Computed values

[LAK] Al2PSb (R3m), (11-20) surface, 8.3 Å film (remark: doubtful: it includes the strain energy of another functional's geometry): surface energy γ = 0.65 J/m²